Simulation summary

## MgZn₂S₂Se(112̄0) [P3m1], thickness t = 5.9 Å
PBEsol+D3(BJ) results
ionization potential (IP): 5.98 eV

## BN [P-6m2], sheet, 1 layer
hybrid DFT (HSE06) results
ionization potential (IP): 6.64 eV

## rocksalt silver monochloride(001), thickness t = 16.6 Å
DFT (LDA) results
ionization potential (IP): 5.75 eV
experiment: AgCl (Fm-3m): ionisation energy 7.55 eV (UPS)

## MgPbO₂(100) [P4/nmm], thickness t = 6.0 Å
HSE06@PBE results
ionization potential (IP): 5.47 eV

## hexagonal Na3Sb [P63/mmc], (10-10) surface, 4.6 Å film
WC results
ionization potential (IP): 2.76 eV
experiment: Na3Sb (P63/mmc): ionisation energy 3.1 eV (film, effective photoemission threshold of photocathode)

## Mg₃ZnO₄(010) [C2/m], thickness t = 7.6 Å
hybrid DFT (HSE06) results
ionization potential (IP): 5.66 eV

## BeZn₃S₃Se(112̄0) [P3m1], thickness t = 9.4 Å
DFT-PBEsol results
ionization potential (IP): 5.82 eV

## low quartz (silicon(IV) oxide), (101̄0)-oriented surface, thickness t = 10.0 Å
DFT-PBEsol results
ionization potential (IP): 7.85 eV
experiment: SiO2 (amorphous): ionisation energy 9.4 eV